According to r2SCAN, Ca4CoSn8 (#25) has a colour CIELAB (L*) of 82, a colour CIELAB (a*) of 1, a colour CIELAB (b*) of 6 and a colour CIELAB (C*) of 6.